Calculated properties

Si₀.₅Ge₀.₅(100) surface in which each Si–Ge dimer has OH on Si and H on Ge, with the OH alternating between the two sides of the row, reaction Ge-H* + MoO2Cl2 → Ge-MoO2Cl* + HCl, 1.22 nm² cell, gas at 10 Pa / transition-state theory on r2SCAN+rVV10 (remark: this method missed its lab check on sticking probabilities; a lower path may exist; a lower, reacted state exists; one random arrangement of the alloy; with estimated vibrations) / log10 of the prefactor of the reaction from the adsorbed state in s⁻¹ (250 °C): 12.7 / log10 of the rate constant of the reaction from the adsorbed state in s⁻¹ (250 °C): 2.9
pristine Ru(0001), reaction Ta(NtBu)(NMe2)3 → Ta(NtBu)(NMe2)2* + NMe2* (Ta(NtBu)(NMe2)3 = (tert-butylimido)tris(dimethylamido)tantalum) at a full inhibitor layer of butanethiol (bound by BuSH → C4H9S* + ½ H2; 5.7 per nm²), 1.57 nm² cell, gas at 10 Pa / transition-state theory on r2SCAN+rVV10 (remark: not checked against measurements; a surface atom is drawn up, over an unknown barrier; from a constrained structure, not a true saddle; with estimated vibrations) / log10 of the prefactor of the reaction from the adsorbed state in s⁻¹ (250 °C): 9.3 / log10 of the rate constant of the reaction from the adsorbed state in s⁻¹ (250 °C): -59.3
a-Si₂N₂O (NH₂: 1.7 nm⁻², OH: 3.4 nm⁻², NH: 3.4 nm⁻²), reaction N-H* + Ru(dmbd)(CO)3 → N-Ru(CO)3(dmbd·H)* (Ru(dmbd)(CO)3 = tricarbonyl(2,3-dimethylbutadiene)ruthenium), 1.18 nm² cell, gas at 10 Pa / transition-state theory on r2SCAN+rVV10 (remark: this method missed its lab check on sticking probabilities; a lower path may exist; its edge-sharing tetrahedra may be unusually reactive; one patch of a glass that a learned potential made; the slab has a lower form; with estimated vibrations) / log10 of the prefactor of the reaction from the adsorbed state in s⁻¹ (250 °C): 13.2 / log10 of the rate constant of the reaction from the adsorbed state in s⁻¹ (250 °C): -4.8
a-Al₂O₃ (7.2 OH/nm²), reaction O-H* + HfCl4 → O-HfCl3* + HCl at a full inhibitor layer of bis(dimethylamino)dimethylsilane (bound by SiMe2(NMe2)2 + H* → SiC4H12N* + C2H7N; 1.8 per nm²), 1.11 nm² cell, gas at 10 Pa / transition-state theory on r2SCAN+rVV10 (remark: not checked against measurements; a lower path may exist; from a constrained structure, not a true saddle; one patch of a glass that a learned potential made; the slab has a lower form; the top may be a constrained point on the way into the layer; with estimated vibrations) / log10 of the prefactor of the reaction from the adsorbed state in s⁻¹ (250 °C): 12.6 / log10 of the rate constant of the reaction from the adsorbed state in s⁻¹ (250 °C): 1.0
hydroxylated rutile-type SnO₂(110) with 4.7 μ1-OH and 4.7 μ2-OH per nm², reaction O-[C3H9Si]* + HfCl4 → O-HfCl3* + [C3H9Si]Cl at a full inhibitor layer of (dimethylamino)trimethylsilane (bound by SiMe3(NMe2) + H* → SiC3H9* + C2H7N; 2.3 per nm²), less one molecule per cell,, 1.29 nm² cell, gas at 10 Pa / transition-state theory on r2SCAN+rVV10 (remark: not checked against measurements; from a constrained structure, not a true saddle; sensitive to the slab's thickness; with estimated vibrations) / log10 of the prefactor of the reaction from the adsorbed state in s⁻¹ (250 °C): 13.1 / log10 of the rate constant of the reaction from the adsorbed state in s⁻¹ (250 °C): -11.4
Si(100)-(2×1), with one OH and one H on each dimer, and every OH on the same side of the row, reaction O-H* + Ru(tmm)(CO)3 → O-Ru(CO)3(tmm·H)* (Ru(tmm)(CO)3 = tricarbonyl(trimethylenemethane)ruthenium) at a full inhibitor layer of (dimethylamino)trimethylsilane (bound by SiMe3(NMe2) + H* → SiC3H9* + C2H7N; 3.4 per nm²), less one molecule per cell,, 1.18 nm² cell, gas at 10 Pa / transition-state theory on r2SCAN+rVV10 (remark: not checked against measurements; with estimated vibrations) / log10 of the prefactor of the reaction from the adsorbed state in s⁻¹ (250 °C): 12.4 / log10 of the rate constant of the reaction from the adsorbed state in s⁻¹ (250 °C): -2.8
hydroxylated wurtzite ZnO(0001) (5.6 bridging OH/nm²), reaction O-H* + Hf(NMe2)4 → O-Hf(NMe2)3* + HNMe2 (Hf(NMe2)4 = tetrakis(dimethylamido)hafnium) at a full inhibitor layer of aniline (bound by aniline + OH* → C6H6N* + H2O; 4.9 per nm²), less one molecule per cell,, 1.44 nm² cell, gas at 10 Pa / transition-state theory on r2SCAN+rVV10 (remark: not checked against measurements; from a constrained structure, not a true saddle; its electronic state is in doubt; the polar slab has an unscreened field; with estimated vibrations) / log10 of the prefactor of the reaction from the adsorbed state in s⁻¹ (250 °C): 7.7 / log10 of the rate constant of the reaction from the adsorbed state in s⁻¹ (250 °C): -28.0
pristine (100) surface of TiN, reaction Mo(CO)6 → Mo(CO)5* + CO* at a full inhibitor layer of methanethiol (bound by MeSH → CH3S* + ½ H2; 6.2 per nm²), less one molecule per cell,, 1.78 nm² cell, gas at 10 Pa / transition-state theory on r2SCAN+rVV10 (remark: not checked against measurements; with estimated vibrations) / log10 of the prefactor of the reaction from the adsorbed state in s⁻¹ (250 °C): 10.6 / log10 of the rate constant of the reaction from the adsorbed state in s⁻¹ (250 °C): -2.5
pristine (110) surface of NiAl, reaction Ru(tmm)(CO)3 → Ru(CO)3* + tmm* (Ru(tmm)(CO)3 = tricarbonyl(trimethylenemethane)ruthenium), 0.92 nm² cell, gas at 10 Pa / transition-state theory on r2SCAN+rVV10 (remark: this method missed its lab check on sticking probabilities; a higher saddle may lie on the way; the adsorbed molecule has a nearly broken bond; the saddle covers only part of the step; the saddle may be that of another motion) / log10 of the prefactor of the reaction from the adsorbed state in s⁻¹ (250 °C): 15.0 / log10 of the rate constant of the reaction from the adsorbed state in s⁻¹ (250 °C): 7.9
a-HfO₂ (6.7 OH/nm²), reaction SiMe2(nOct)(NMe2) → SiMe2(nOct)* + NMe2* (SiMe2(nOct)(NMe2) = (dimethylamino)dimethyl(octyl)silane), 2.39 nm² cell, gas at 10 Pa / transition-state theory on r2SCAN+rVV10 (remark: this method missed its lab check on sticking probabilities; includes a rearrangement of the surface; one patch of a glass that a learned potential made; with estimated vibrations) / log10 of the prefactor of the reaction from the adsorbed state in s⁻¹ (250 °C): 10.1 / log10 of the rate constant of the reaction from the adsorbed state in s⁻¹ (250 °C): -4.7
amorphous WO3 with 4.1 OH per nm² (a model of tungsten's native oxide), carrying the product of O-H* + RuCpEt(CO)2 → O-Ru(C5H5)(CO)2* + C2H6, reaction Ru(C5H5)(CO)2* + H2 → RuH(CO)2* + CpH, 1.46 nm² cell, gas at 10 Pa / transition-state theory on r2SCAN+rVV10 (remark: not checked against measurements; a lower path may exist; one patch of a glass that a learned potential made; the precursor's own reaction is doubtful) / log10 of the prefactor of the reaction from the adsorbed state in s⁻¹ (250 °C): 13.5 / log10 of the rate constant of the reaction from the adsorbed state in s⁻¹ (250 °C): -4.9
a-TiO₂ (4.1 OH/nm²), reaction Ru(acac)2(CO)2 → RuC12H14O6* (in which its C bonds to the surface's O; Ru(acac)2(CO)2 = bis(acetylacetonato)dicarbonylruthenium), 1.46 nm² cell, gas at 10 Pa / transition-state theory on r2SCAN+rVV10 (remark: this method missed its lab check on sticking probabilities; a lower, reacted state exists; one patch of a glass that a learned potential made; with estimated vibrations) / log10 of the prefactor of the reaction from the adsorbed state in s⁻¹ (250 °C): 13.2 / log10 of the rate constant of the reaction from the adsorbed state in s⁻¹ (250 °C): 2.3